Computed values

[DFT-r2SCAN] tetragonal YBi2O4Br (P4/mmm) (remark: without LO-TO splitting): top zone-centre optical mode = 543 cm-1
[r²SCAN+U] CuNiO2 (C2/m), at 300 K: median mean free path (MFP) of heat-conducting phonons = 78 nm, median heat-carrier speed = 3.5 km s⁻¹, median phonon scattering time for heat-carrying modes = 20 ps
[DFT-r2SCAN] MgGeN2 (I-42d): average volume per atom = 11.7 Å³/atom
[HSE06 with spin–orbit coupling] monoclinic Lu2Ti2O7 (C2/m), conduction electrons (remark: The electrons are so heavy that they may hop rather than move in bands, which the calculation assumes): (PF/τ)_max (300 K) = 14 ×10¹⁰ W/(m K² s), (PF/τ)_max (600 K) = 14 ×10¹⁰ W/(m K² s), (PF/τ)_max (900 K) = 12 ×10¹⁰ W/(m K² s)